First-principles data

formula & symmetry & method & Debye temperature (elastic) [K] \\
\hline
monoclinic Y$_{4}$SeS$_{3}$Te$_{2}$ & No. 5 & HSE06 hybrid DFT & 250.6 \\
La3Ni4Si2 & C2/m & DFT (PBEsol) & 246.6 \\
orthorhombic Pd$_{2}$Pt$_{6}$Si & No. 71 & PET-MAD-S 1.6 (machine-learned potential) & 181.3 \\
CaMgN12 & F222 & DFT (PBEsol) & 410.3 \\
WCrFeAl & F-43m & DFT (PBEsol) & 485.6 \\
monoclinic Nb$_{2}$Cr$_{3}$C$_{2}$ & No. 12 & r2SCAN meta-GGA & 634.4 \\
tetragonal ordered BeSe$_{0.5}$Te$_{0.5}$ & No. 122 & DFT (PBEsol) & 382.3 \\
trigonal Ba$_{3}$Se$_{2}$Po & No. 164 & DFT (PBEsol) & 185.7 \\
tetragonal ScPdAuAg & No. 119 & DFT (PBEsol) & 291.8 \\
orthorhombic BeCd$_{3}$Te$_{2}$Se$_{2}$ & No. 35 & HSE06 hybrid DFT & 209.1 \\
MgPd2Zn & Immm & r2SCAN meta-GGA & 336.9 \\
monoclinic SrLaAgTe$_{3}$ & No. 11 & PET-OMat-S+D3(BJ) (machine-learned potential) & 183.4 \\
tetragonal ZrTiNi$_{2}$Ge$_{2}$ & No. 115 & PBE0 & 479.1 \\
tetragonal MgBeSnPbAs$_{4}$ & No. 82 & DFT (PBEsol) & 250.8 \\
hexagonal Sc$_{3}$Sn$_{4}$Si & No. 174 & PET-OMAD-S (machine-learned potential) & 193.4 \\
rhombohedral Mg$_{2}$Al$_{3}$GaO$_{8}$ & No. 166 & r2SCAN meta-GGA & 786.7 \\
monoclinic Cs$_{4}$Pd$_{2}$Te$_{3}$Se & No. 6 & MACE-MPA-0 (machine-learned potential) & 104.1 \\
tetragonal ordered K$_{0.5}$Na$_{0.5}$H & No. 123 & CHGNet 0.3.0 (machine-learned potential) & 277.9 \\
tetragonal KHBr$_{2}$ & No. 140 & DFT (PBEsol) & 168.5 \\
orthorhombic ZnIn$_{2}$SnN$_{4}$ & No. 25 & GAM & 406.0 \\
monoclinic V$_{2}$NiSi$_{2}$ & No. 12 & DFT (PBEsol) & 543.5 \\
Na2MgCoF6 & R3 & DFT (PBEsol) & 445.2 \\
monoclinic V$_{2}$OH$_{2}$F$_{2}$ & No. 15 & r2SCAN meta-GGA & 515.9 \\
monoclinic Ni$_{2}$AuCu$_{8}$ & No. 12 & DFT (PBEsol) & 346.8 \\